Crystal & Symmetry & Case & Method & Remark & Result \\
\hline
O vacancy with 2 added F atoms near the monoclinic HfO$_2$(001)/amorphous SiO$_2$ interface & - & 0.2 Å from interface 1, on the monoclinic HfO$_2$ side & HSE06 & one site in one model; includes a wider rearrangement of the stack; this method missed its lab check & (0/-2) charge transition level above the VBM of monoclinic HfO$_2$ 5.30 eV \\
4H-silicon carbide & - & vacancy–silicon defect pair ($\mathrm{V_{C}}$–$\mathrm{Si_{C}}$), 4H polytype, charge +2, on the C site with 4 Si at 1.89 Å, atom: C with 4 Si at 1.81 to 1.94 Å, 3.1 Å from the defect & r2SCAN & leaves out electrons in basins with no nucleus & ground-state partial charge on carbon from Bader analysis -2.71 e; change in C Bader charge relative to the perfect crystal 0.02 e \\
HNMe2 adsorbed on a free monolayer of h-BN & - & molecularly adsorbed at 0.74 per nm² & r²SCAN+rVV10 & not checked against measurements & adsorption energy E$_{ads}$ (negative = exothermic) -0.32 eV \\
initially bare bixbyite In2O3(111), after adsorbing 10.1 HBr per nm² & - & 1.78 nm² cell & r²SCAN+rVV10 & a rebuilt layer, which a real surface needn't reach; from a provisional projection & mean ICOHP per H-O bond, added H with 1 O neighbors -8.82 eV; ICOBI_avg (H–O) for added H with 1 H–O bonds 0.73 \\
a-TiO$_2$ with an OH site density of 4.1 sites/nm² & - & MoCl5 adsorbed on a full inhibitor layer of butylphosphonic acid (bound by BuPO3H2 + OH* → PC4H10O3* + H2O; 3.4 per nm²), supercell area of 1.46 nm² & HSE06-D3(BJ)//r²SCAN+rVV10 & not checked against measurements; one patch of a glass that a learned potential made & energy change on adsorption of the intact molecule (negative if bound) -0.91 eV \\
amorphous InGaZnO$_4$ generated with a cooling rate of 270 K/ps & - & Ga atom (neighbours O at 1.80, 1.83 and 1.90 Å; H at 1.64 Å; nearest metal Zn at 3.07 Å; 1.64 Å from the defect) at an O vacancy holding two H (charge +2; as one H on metal and a hydroxyl; the missing O was bonded to 2 Ga and 1 Zn; nearest metals Ga at 1.8 Å, Zn at 1.9 Å, Ga at 2.4 Å, In at 2.8 Å and Zn at 3.6 Å) & HSE06 ΔSCF on r²SCAN geometries & not checked against measurements; a learned potential made the glass; includes a lasting rearrangement of the glass; without the cell's charged background, about 0.2 eV higher per unit of positive charge & Ga 2p binding energy relative to the average for gallium in the defect-free film 0.34 eV \\
bare Cu$_2$O(111) surface & - & ordered monolayer of the carboxylic acid C7H6O2 (R-COOH → RCOO* + H*, R = phenyl, H* on a surface anion), 3.23 × 10¹⁴ molecules/cm², 1 per cell & r²SCAN+rVV10 on rev-vdW-DF2 geometries & this kind of calculation missed its lab check; such changes were mostly too negative; a non-stoichiometric surface may be more stable; protons moved, so the layer isn't quite the equation's product; includes a rearrangement of the surface & change in work function after coating, taken as the vacuum-level step with band bending neglected -1.87 eV \\
zinc-blende Si$_{0.5}$Ge$_{0.5}$ & - & hydrogen–vacancy defect pair ($\mathrm{H_{i}}$–$\mathrm{V_{Si}}$), an ordered alloy, charge 0, Cs symmetry, local vibrational mode: the highest of 3, mainly a stretch of Ge-H & r2SCAN & a nearby empty level may soften the modes too much & 1D anharmonic fundamental frequency along this mode 1943 cm-1; anharmonic first-overtone frequency 3762 cm-1; anharmonic fundamental frequency with H replaced by D 1406 cm-1; anharmonic isotopic frequency ratio ν_H/ν$_D$ 1.382; relative anharmonic correction to the harmonic frequency -5.2 % \\
reaction TaCp(CO)4(g) + 2 SiH4(g) → TaSi2(s) + 5/2 C2H2(g) + 4 CO(g) + 4 H2(g) & - & - & rev-vdW-DF2 & this method missed its lab check, putting depositions too far uphill & electronic contribution to the reaction energy 7.50 eV; ΔG$_{rxn}$ (200 °C, each gas at 1 bar) 1.98 eV; ΔG$_{rxn}$ (300 °C, each gas at 1 bar) 0.95 eV; ΔG$_{rxn}$ (400 °C, each gas at 1 bar) -0.09 eV \\
bare Ru(0001) surface & - & ordered monolayer of the carboxylic acid C5H10O2 (R-COOH → RCOO* + ½ H2, R = butyl) & BEEF-vdW on rev-vdW-DF2 geometries & not checked against measurements; a small difference, which magnifies errors & reaction energy per additional molecule as coverage goes from 3.97 to 4.54 nm⁻² (negative if favourable) -1.3 eV; reaction energy per additional molecule as coverage goes from 4.54 to 5.29 nm⁻² (negative if favourable) -0.7 eV \\
wurtzite-phase AlN & - & (0001) growth plane, -2% biaxial strain & PBEsol & not checked against measurements & lattice parameter a 3.051 Å; c-axis lattice parameter 5.040 Å \\
surface reaction NH$_3$* + Cl* ⟶ NH$_2$* + HCl* on the Al/Ni-terminated NiAl(110) slab & - & - & RPBE//rev-vdW-DF2 & - & activation energy E$_a$ (reference: reactants adsorbed separately) 1.43 eV \\
gas-phase reaction TiI3 → TiI2 + I & - & - & a collision-limit estimate on ωB97M-V//PBE0-D3(BJ) & not checked against measurements; unsure, as CCSD(T) disagrees & common logarithm of an upper bound on the high-pressure-limit rate constant in s⁻¹ at 200 °C -11.1; common logarithm of an upper bound on the high-pressure-limit rate constant in s⁻¹ at 300 °C -6.3; common logarithm of an upper bound on the high-pressure-limit rate constant in s⁻¹ at 400 °C -2.9 \\
gaseous GeBrI2 & - & name: bromodiiodogermyl radical & r²SCAN-D4//ωB97X-D3(BJ) & not checked against measurements; probably a little low, as the bonds to iodine come out too short & VEA 2.88 eV; vertical detachment energy of the anion 3.93 eV \\
NbAu2 & P6/mmm & - & RPBE & not checked against measurements; the lattice has imaginary phonons at 295 K in one or more functionals & electron-phonon interaction constant lambda 0.312; transport e-ph coupling strength in the a direction, λ$_{tr}$,a 0.230; λ$_{tr}$ along the c axis 0.793; Allen-Dynes logarithmic average phonon frequency 13.0 meV \\
silicon-I & - & boron-vacancy complex ($\mathrm{V_{Si}}$–$\mathrm{B_{Si}}$), defect charge -1, total spin 1, approximate point group C3v & DD-PBE0 on HSE06 geometries & - & total boron spin population 0.00 electrons; total silicon spin population 2.00 electrons \\
SiHCl$_3$* dissociation to SiHCl$_2$* + Cl* on Ni-terminated δ-Ni$_2$Si(100) (cell axes ordered b < a < c) & - & - & optB88-vdW//rev-vdW-DF2 & the same calculation in rev-vdW-DF2 missed its lab check; it probably has a faster way to split & E$_{TS}$ − E$_{IS}$, with the adsorbed reactant as initial state 0.28 eV; transition-state energy referenced to the vapor-phase reactant -1.24 eV \\
In-W-Zn-O in the amorphous phase, cation composition In:W:Zn = 3:1:2 & - & - & DD-PBE0 & a learned potential made the glass; not checked against measurements; larger cells give narrower gaps & calculated E$_g$ including tail states 3.68 eV \\
dissociation of Sb(CF$_3$)Cl$_2$ into Sb(CF$_3$)Cl and Cl in the gas phase & - & - & r²SCAN-D4//ωB97X-D3(BJ) & not checked against measurements & bond dissociation energy at 0 K 3.36 eV \\
amorphous mixed oxide of indium, gallium and zinc in the atomic proportions 2:1:2 & - & In atom (with a share of the trapped electrons; neighbours O at 2.17, 2.24, 2.24 and 2.30 Å; nearest metal Zn at 2.71 Å; 3.9 Å from the defect) at interstitial H (charge -1; as a hydroxyl; nearest metals In at 2.6 Å, Zn at 2.7 Å, In at 2.7 Å, In at 2.7 Å and In at 2.8 Å) & HSE06 on r²SCAN geometries & such values missed their lab check, which had only other elements; a learned potential made the glass; it may ionize in a larger cell; metals trap two of the electrons, and in HSE06 such forms are almost never as stable as charge +1; includes a lasting rearrangement of the glass & ¹¹⁵In C_Q -284 MHz; EFG asymmetry parameter η 0.48 \\
3C-SiC (F-43m) with As on 3.12% of the C sites (1.5×10²¹ cm⁻³) & - & periodic array of neutral dopants, at the undoped r2SCAN lattice, no spin-orbit coupling & r2SCAN & not checked against measurements & free electrons per dopant 1 \\
rutile TiO2 with 2 Al for Ti and 1 O vacancy in 16 formula units & - & lowest arrangement found, (001) film at 0% biaxial strain, space group Fmm2, the ideal rutile cell's axes a ≤ b & r²SCAN+rVV10 & not checked against measurements & lattice parameter a 4.568 Å; unit-cell edge length b 4.568 Å; c-axis lattice constant 2.941 Å; volume per f.u. 30.68 Å^3; largest cell-angle deviation Δθ$_{max}$ from 90° 1.1 deg \\
hydroxylated rutile SnO2(110), with 4.7 terminal OH and 4.7 bridging OH per nm² & - & Si atom (in C3H9Si; bonded to 3 C, and to O of the surface) of the adsorbed product of the step O-H* + SiMe3(NMe2) → O-SiMe3* + HNMe2, adsorbed at a surface density of 0.78 × 10¹⁴ per cm² & r²SCAN+rVV10 & the product may have lower forms & shortest Si–C bond 1.86 Å; longest Si-C bond distance 1.88 Å; interatomic distance of the Si-O bond (adsorbate to substrate) 1.66 Å; height above the topmost non-hydrogen atom of the adsorbate-free surface 1.6 Å \\
the gas-phase reaction GeHMe3 → GeMe3 + H & - & - & r²SCAN-D4//PBE0-D3(BJ) & - & bond dissociation enthalpy (BDE) at 298 K 346.6 kJ mol⁻¹ \\